Simulation summary

LDA predicts that ordered Ga<sub>0.5</sub>Al<sub>0.5</sub>Sb<sub>0.25</sub>P<sub>0.25</sub>As<sub>0.5</sub> (space group Ama2) (remark: doubtful: it includes the strain energy of another functional's geometry) has an energy relative to the Fmm2 order of 10.88 meV/atom.
LAK gives Na<sub>3</sub>PS<sub>2</sub>Se<sub>2</sub> (space group Cc) (ordered variant in Cc) (remark: doubtful: it includes the strain energy of another functional's geometry) an energy relative to the Fmm2 order of 4.145 meV/atom.